Calculated properties

Th2O(PO4)2 (Cmce), Zr_Th defect, defect formation energy minimized over growth conditions by r2SCAN with HSE06 band edges → formation energy for EF in the middle of the band gap 0.65 eV
In2TeSe2 (I4_1md), Se_i defect, defect formation energy minimized over growth conditions by r2SCAN+rVV10 with HSE06 band edges (remark: further charges may be stable) → formation energy for EF in the middle of the band gap 0.66 eV